Calculated properties

Within r²SCAN, CrPt2Rh (space group P4/mmm) is found to have a magnetic polarization J of 0.48 T and a P(EF) of 39 %. beta-zinc orthophosphate (space group P2_1/c) was studied in HSE06, where its theoretical Eg (direct) equals 5.55 eV and its theoretical E_gap with SO coupling equals 5.51 eV. Ba3CaTe8Y3 (space group R-3m) was studied in r²SCAN+rVV10, where its optical reflectivity R at 450 nm equals 31 %, its optical reflectivity R at 550 nm equals 23 %, its optical reflectivity R at 633 nm equals 20 % and its optical reflectivity R at 650 nm equals 20 %. Within r²SCAN, ClF6ReTl3 (space group P4/mbm) is found to have a Cl quadrupolar coupling constant CQ (absolute value) of 1.89 MHz and a highest Cl NQR frequency of 0.945 MHz. Fe6SbY12 (space group Im-3) was studied in r²SCAN, where its μ_Y equals -0.14 μ_B and its μ_Fe equals 2.22 μ_B. Within r²SCAN+U, CaO6Sc2V (space group P1) is found to have a CBM effective mass of 13.00 m₀. InZn5Zr6 (space group Immm) was studied in r²SCAN, where its imaginary part of the dielectric constant due to interband transitions at 3 eV equals 14 and its imaginary part of the dielectric constant due to interband transitions at 5 eV equals 6.9. Within r²SCAN+rVV10, SrLaPSe (space group R3m) is found to have a nearest-neighbour bond length d(La–P) of 2.94 Å, a nearest-neighbour bond length d(Sr–P) of 3.11 Å and a nearest-neighbour bond length d(La–Se) of 3.13 Å. FeNiO8P2 (space group P2_1/m) was studied in r²SCAN+U, where its m*h,b equals 2.2 m₀, its effective hole mass along a direction tilted 4° from the c axis equals 2.2 m₀ and its m* of holes at 4° from the normal to (100) equals 11 m₀. C2FeKO6 (space group R-3) was studied in r²SCAN+U shifted to the HSE06 gap, where its refractive index perpendicular to the c axis at 589 nm equals 1.87 and its refractive index for 589 nm light polarised parallel to the c-axis equals 1.61. LaAu2Al2 (space group I4/mmm) was studied in r²SCAN, where its maximum ρλ over the transport axes equals 20.7 ×10⁻¹⁶ Ω m². Ca4Te3Br2 (space group C2/m) was studied in r²SCAN with spin–orbit coupling, where its VB spin splitting equals 0.00 meV, its VB spin-splitting coefficient α equals 0.00 eV Å, its spin-orbit-induced spin splitting in the conduction band equals 0.00 meV and its conduction band spin splitting parameter αc equals 0.00 eV Å. Within r²SCAN, Mo4Al (space group I4/m) is found to have an absorption cross section per particle volume (C_abs/V) for a small sphere immersed in water, 400 to 700 nm of 8.0 μm²/μm³ and an absorption cross section per particle volume (C_abs/V) for a small sphere immersed in water, 700 to 1350 nm of 3.0 μm²/μm³. C11H10Br2O2 (space group P-1) was studied in r²SCAN+rVV10 shifted to the HSE06 gap, where its n∞ equals 1.77, its ε∞ equals 3.15, its refractive index n (λ = 589 nm) equals 1.81, its double refraction at long wavelengths equals 0.263, its Δn(589 nm) equals 0.293 and its V-number equals 29. Mn2Al5 (space group P63/mmc) was studied in r²SCAN, where its G equals 74.3 GPa, its Young's modulus E equals 180 GPa, its ν equals 0.21, its ρ equals 3.97 g cm⁻³, its K equals 103 GPa and its universal anisotropy index (5G_V/GR + KV/KR − 6) equals 0.07. EuGdLiSe3 (space group C2/m) was studied in r²SCAN+rVV10, where its nearest-neighbour bond length d(Li–Se) equals 2.57 Å, its nearest-neighbour bond length d(Gd–Se) equals 2.84 Å and its nearest-neighbour bond length d(Eu–Se) equals 3.06 Å. Within r²SCAN+U, V3(PO4)2 (space group P21/c) is found to have an electron DOS mass mde of 0.76 m₀, a conduction band effective density of states Nc at 300 K of 1.7e+19 cm⁻³, an energy difference from the first conduction band to the next with the same spin of 0.10 eV, a hole mass of 21 m₀, a hole DOS effective mass of 13 m₀ and a valence band effective density of states Nv at 300 K of 1.2e+21 cm⁻³. Ga (space group Cmcm) was studied in r²SCAN, where its Ga-4s N(EF) per eV per Ga atom equals 0.079 and its Ga-4p N(EF) per eV per Ga atom equals 0.22. NbNi2Zn (space group Pmmn) was studied in r²SCAN, where its ΔEf equals -0.23 eV per atom. Ti6N5 (space group C2/m) was studied in r²SCAN, where its spectral width of the indefinite-permittivity range equals 0.00 eV and its average interband contribution to Im(ε) in the 800–2500 nm range equals 55. ordered Ga0.5Al0.5Se0.5S0.5 (space group P3m1) was studied in r²SCAN+rVV10 shifted to the HSE06 gap, where its n∞ equals 2.49, its ε∞ equals 6.20, its refractive index n (λ = 589 nm) equals 2.65, its double refraction at long wavelengths equals 0.092, its Δn(589 nm) equals 0.084 and its photon energy hν at the 1 per micron onset of direct absorption equals 2.97 eV. Within r²SCAN+rVV10, TlGeVTe3 (space group P21/m) is found to have a DOS at EF with SOC of 0.16 per eV per atom. AlAu6Ba2Mg (space group R-3m) was studied in r²SCAN, where its optical reflectivity R at 450 nm equals 58 %, its optical reflectivity R at 550 nm equals 57 %, its optical reflectivity R at 633 nm equals 59 % and its optical reflectivity R at 650 nm equals 59 %. AlAuSe2 (space group P4_2/m) was studied in r²SCAN+rVV10 shifted to the HSE06 gap, where its photon energy hν at the 1 per micron onset of direct absorption equals 3.95 eV, its theoretical absorption threshold measured from the band-gap energy equals 0.55 eV, its photon energy hν at the 10 per micron onset of direct absorption equals 4.24 eV, its coefficient of direct absorption for 589 nm light equals 0.00 per μm and its ideal solar cell efficiency η (thickness L = 0.5 μm, direct absorption) equals 0.0 %. C16H15BrN2S2 (space group P-1) was studied in r²SCAN+rVV10, where its ⟨V_Bader⟩(C) equals 9.5 Å³, its ⟨V_Bader⟩(H) equals 6.5 Å³, its ⟨V_Bader⟩(N) equals 13.1 Å³, its ⟨V_Bader⟩(S) equals 25.5 Å³ and its ⟨V_Bader⟩(Br) equals 32.7 Å³. Within r²SCAN+rVV10, C14H12BClN2O2 (space group C2/m) is found to have a ⟨V_Bader⟩(C) of 10.5 Å³, a ⟨V_Bader⟩(H) of 5.8 Å³, a ⟨V_Bader⟩(B) of 2.2 Å³, a ⟨V_Bader⟩(O) of 19.0 Å³, a ⟨V_Bader⟩(N) of 14.3 Å³ and a ⟨V_Bader⟩(Cl) of 31.0 Å³. Within r²SCAN, Nb2WCr (space group P4/mmm) is found to have a L* value of 79, a redness (a*) of 1, a CIELAB b* of -1 and a CIELAB chroma C* of 1. Mo2NdO8Tl (space group P4/nnc) was studied in r²SCAN, where its ⟨V_Bader⟩(Tl) equals 29.4 Å³, its ⟨V_Bader⟩(Nd) equals 16.1 Å³, its ⟨V_Bader⟩(Mo) equals 10.6 Å³ and its ⟨V_Bader⟩(O) equals 15.4 Å³. Within HSE06, C7H4AgBrO3 (space group P2_1/c) is found to have a theoretical electronic band gap of 3.60 eV. Within r²SCAN, Ca2Ag2Sn (space group P4/mbm) is found to have a maximum ρλ over the transport axes of 31.9 ×10⁻¹⁶ Ω m². Fe5Rh (space group C2/m) was studied in r²SCAN, where its EFG tensor eigenvalue Vzz for Rh equals 1.45 ×10²¹ V/m² and its η of the EFG at Rh equals 0.57. BaCrH6Na (space group F-43m) was studied in r²SCAN shifted to the HSE06 gap, where its photon energy hν at the 10 per micron onset of direct absorption equals 5.82 eV, its coefficient of direct absorption for 589 nm light equals 0.00 per μm and its ideal solar cell efficiency η (thickness L = 0.5 μm, direct absorption) equals 0.0 %.